Ca-substituted polar orthorhombic Hf0.5Zr0.5O2 with Ca on 3.12% of cation sites and 1.56% of the O sites vacant to compensate it, biaxially strained (+1%) (001) film, single Zr16Hf15CaO63 SQS, coherent polarization reversal, O-crossing path through Pbcm (cation planes traversed) by r²SCAN+rVV10 (remark: not checked against measurements) => switching barrier 152.6 meV per formula unit, energy of the reversed state relative to the start, with the dopants left in place 0.8 meV per formula unit, spontaneous polarization (half the charge switched along c) 67.0 μC/cm²
polar orthorhombic (Pca21) HfO2 with Si on 6.25% of the cation sites, fully relaxed at zero stress, one Hf30Si2O64 special quasirandom structure, uniform switching path that exchanges the polar and spacer layers by r2SCAN (remark: not checked against measurements) => switching barrier 20.9 meV per formula unit, energy of the reversed state relative to the start, with the dopants left in place -3.2 meV per formula unit, spontaneous polarization (half the charge switched along c) 38.1 μC/cm²
reaction cyclo[CH2CH2CH2CH2CH2CH]* → cyclo[CH2CH2CH2CH2CHCH]* + H* on Mo/N-terminated β-Mo2N(001) by harmonic transition-state theory on rev-vdW-DF2 (remark: this method missed its lab check on barriers) => log10 of the forward rate constant in s⁻¹ (200 °C) 9.4, log10 of the forward rate constant in s⁻¹ (300 °C) 10.2, log10 of the forward rate constant in s⁻¹ (400 °C) 10.7, log10 of the backward rate constant in s⁻¹ (300 °C, per site at unit coverages) 6.8
an O vacancy near the interface of SiO2 on the polar faces of Al0.25Ga0.75N, 1.0 Å into the amorphous SiO2 from interface 1, the metal face, (0001), of Al0.25Ga0.75N against SiO2, total charge 0, reaction: the O vacancy + H2 → 2 H on its cations by r²SCAN + transition-state theory with a kT/h prefactor (remark: one path at one site in one model; not checked against measurements) => log10 of the zero-point-corrected reverse rate per second (at 125 °C) -3.0, log10 of the zero-point-corrected reverse rate per second (at 400 °C) 3.7
clean Si(001)-2×1, strained by −1.5% in its plane, reaction In (second layer) + Si (top layer) → In (top layer) + Si (second layer) (direct exchange between the top two layers; the two bonded atoms swap places directly, with no adatom or vacancy to help), 2.29 nm² cell by r²SCAN+rVV10 (remark: not checked against measurements; the surface rearranged as it relaxed) => activation barrier 0.87 eV
free-standing Hf0.5Zr0.5O2 slab (parent phase: antipolar orthorhombic Pbca, orientation: (210), cation layers: 7), indexed with a = 10.0 Å, b = 5.2 Å, c = 5.1 Å, alternating Hf/Zr layers, no adsorbates by one-shot HSE06 on r²SCAN+rVV10 orbitals and geometries (remark: this method missed its lab check; the k-mesh can miss a band edge) => ionisation energy (from the bulk band edge, face with the higher vacuum level) 7.27 eV, ionisation energy (from the bulk band edge, face with the lower vacuum level) 7.03 eV
LaIr3 (R-3m), r2SCAN structure by PBEsol + Boltzmann transport with a constant relaxation time (remark: the same calculation in r2SCAN missed its lab check on Hall coefficients for a constant mean free path) => ordinary weak-field Hall coefficient at 295 K (negative if electron-like) (field along a) 2.47 ×10⁻¹⁰ m³/C, ordinary weak-field Hall coefficient at 295 K (negative if electron-like) (field along c) 3.40 ×10⁻¹⁰ m³/C, ordinary weak-field Hall coefficient at 295 K (negative if electron-like) (averaged over directions) 2.78 ×10⁻¹⁰ m³/C
the gas-phase dissociation WH2F3 → WH2F2 + F by B2GP-PLYP-D3(BJ)//ωB97X-D3(BJ) (remark: not checked against measurements; a ground state's spin is unsure) => bond dissociation energy at 0 K 4.76 eV
In-Ga-Zn oxide (amorphous, 2:1:1 metal atomic ratio), In atom (bonded to 6 O; 3.48 Å from the defect) at interstitial H (charge -1; as H on metal; nearest metals Zn at 1.7 Å, In at 2.0 Å, Ga at 2.7 Å, In at 3.2 Å and In at 3.3 Å) by LAK on r²SCAN geometries (remark: such values missed their lab check, which had only other elements; a learned potential made the glass; usually not the lowest form at this charge) => quadrupole coupling C_Q of ¹¹⁵In 99 MHz
clean ruthenium (0001) surface, reaction [C2H5S]* + Ru(tmm)(CO)3 → [C2H5S]Ru(tmm)(CO)2* + CO (Ru(tmm)(CO)3 = tricarbonyl(trimethylenemethane)ruthenium) at a full inhibitor layer of ethanethiol (bound by EtSH → C2H5S* + ½ H2; 6.3 per nm²), less one molecule per cell,, A = 1.57 nm², P = 10 Pa by transition-state theory on rev-vdW-DF2//r²SCAN+rVV10 (remark: not checked against measurements; from a constrained structure, not a true saddle; other bonds change too; the top may be a constrained point on the way into the layer; with estimated vibrations) => log10 of the rate constant of the reaction from the adsorbed state in s⁻¹ (250 °C) -15.4
clean molybdenum (110) surface, dicarbonyl(methylcyclopentadienyl)(nitrosyl)molybdenum adsorbed on a full inhibitor layer of acetylacetone (enol) (bound by Hacac → C5H7O2* + ½ H2; 3.3 per nm²), simulation cell cross-section 1.54 nm² by optB88-vdW//r²SCAN+rVV10 (remark: not checked against measurements) => molecular adsorption energy (negative if bound) -0.77 eV
bare RuAl(110), surface Ru atom (bonded to 6 Al and 4 Ru, and to I of the adsorbate; 0.1 Å above the adsorbate-free surface's top heavy atom; one of 2 alike) beside reacted HI (split into I (on Ru) and H (on Ru)), coverage 1.00 per nm² by PBEsol ΔSCF on r²SCAN+rVV10 geometries (remark: its lab check passed, but had no case like this; its calibration, in a metal, may not carry over; other products may be lower) => core-level Ru 3d5/2 binding energy (from the Fermi level, calibrated to one measured line) 278.73 eV
Au2ScAl (Fm-3m), r2SCAN structure by PBEsol => ballistic conductance per area (across the (001) plane) 0.697 ×10¹⁵ S/m², ballistic conductance per area (across the (110) plane) 0.726 ×10¹⁵ S/m², ballistic conductance per area (across the (111) plane) 0.771 ×10¹⁵ S/m²
In-Ga-Zn oxide (amorphous, 1:3:6 metal atomic ratio), O atom (bonded to 1 In, 1 Ga and 1 Zn; 3.91 Å from the defect) at an O vacancy holding two H (charge +2; as one H on metal and a hydroxyl; the missing O was bonded to 1 In, 1 Ga and 1 Zn; nearest metals Ga at 2.1 Å, Zn at 2.5 Å, In at 2.7 Å, Zn at 3.3 Å and Ga at 3.5 Å) by LAK on r²SCAN geometries (remark: such values missed their lab check; a learned potential made the glass) => quadrupole coupling C_Q of ¹⁷O 5.70 MHz
CH2CH2I on Ni(111) by r²SCAN+rVV10//rev-vdW-DF2 (remark: the same calculation in rev-vdW-DF2 missed its lab check; some starts fell apart, so it may be short-lived) => formation energy (against CH4(g), HI(g) and H2(g)) 1.46 eV
formation of [Bi(H2O2)(OH)(H2O)4]²⁺ and 3 H2O from [Bi(H2O)8]³⁺ and HO2⁻ in aqueous solution, ligand, in any protonation state: peroxide by PBE0-D3(BJ)/SMD//B3LYP-D4 with 12 explicit outer waters (remark: the same calculation in ωB97M-V/SMD missed its lab check; the method's mean absolute error on like measurements is 2.2 log units) => log10 of the binding constant at 25 °C 8.0